Compound  Symmetry  Case  expt.  Method  Remark  Result
orthorhombic InGaAlAs3  Imm2, No. 44  -  -  MACE-MPA-0 (machine-learned potential)  -  B_0 62 GPa
rhombohedral BiSbSeTe2  R3m, No. 160  -  -  PBEsol+D3(BJ)+SOC  doubtful: it includes the strain energy of another functional's geometry  formation enthalpy -0.20 eV per atom
rhombohedral ordered Mg0.5Zn0.5Se(10-10) surface  R-3m, No. 166  5.5 Å thin film  -  HSEsol  -  electron affinity (EA) 3.82 eV
chalcopyrite copper indium diselenide  I-42d, No. 122  neutral antisite Cu on the Se sublattice, 32-atom supercell  -  r2SCAN  -  maximum spin magnetic moment on a single atom 0.088 Bohr magnetons
Cu  Fm-3m  (110) surface, 5.1 Å film  Cu (Fm-3m): mean surface energy 1.72 J/m² (at melting point)  PET-OMat-S (machine-learned potential)  -  E_surf 1.69 J m⁻²
rhombohedral CGe2Si5  R3m, No. 160  Ga dopant on a Ge site (site 2 of 2), 1-in-8 replacement  -  WC  doubtful: it includes the strain energy of another functional's geometry  substitution energy E_sub 0.32 eV
orthorhombic In2Ga4P3Sb3  Pmm2, No. 25  Si dopant on a Ga site (next to 4 Sb), 1-in-8 replacement  -  PBEsol  -  a 4.143 Å; b 12.89 Å; unit-cell parameter c 5.757 Å; average of the 4 shortest interatomic distances from the doping site 2.589 Å; per-atom volume change ΔV/V_0 -0.456 %
BaHfFe2Si2  P4mm  neutral Hf vacancy, 24-atom cell  -  PBE  -  density of electronic states g(E) within roughly 0.4 eV on either side of the Fermi level 0.882 states/eV per atom; cell spin magnetic moment 0.018 Bohr magnetons; maximum spin magnetic moment on a single atom 0.005 Bohr magnetons; spin polarisation in the vicinity of the Fermi level -1.58 %